DFT results

## Ga2BAsSb2 (P3m1, no. 156)
PET-MAD-S 1.6 (machine-learned potential) results
lowest optical phonon at the zone centre (negative if imaginary): 48.98 cm⁻¹

## MgBeS4 (P2_1/c, no. 14)
PET-OMAD-S (machine-learned potential) results
lowest optical phonon at the zone centre (negative if imaginary): 95.60 cm⁻¹

## Sn2SeTe (P4/mmm, no. 123), cell parameters taken from Ge2SeTe
MACE-MPA-0 (machine-learned potential) results
lowest optical phonon at the zone centre (negative if imaginary): 27.95 cm⁻¹

## copper diphosphide (CuP2) (P2_1/c, no. 14), under uniaxial strain of +2.4% in the [010] direction, other dimensions fixed
DFT-PBEsol results
lowest optical phonon at the zone centre (negative if imaginary): 90.61 cm⁻¹

## rock-salt TiN (Fm-3m), +1% uniaxial strain along [001]
MEAM (force field) results
lowest optical phonon at the zone centre (negative if imaginary): 439.4 cm⁻¹

## ScIn2GaO6 (R3, no. 146)
DFT-PBEsol results
lowest optical phonon at the zone centre (negative if imaginary): 141.1 cm⁻¹

## thortveitite-type magnesium pyroarsenate, biaxial ε_∥ = +3%, (010) plane
DFT-r2SCAN results
lowest optical phonon at the zone centre (negative if imaginary): -68.15 cm⁻¹

## strontium hydride (SrH2) (Fm-3m, no. 225)
PET-OMat-S (machine-learned potential) results
lowest optical phonon at the zone centre (negative if imaginary): 608.7 cm⁻¹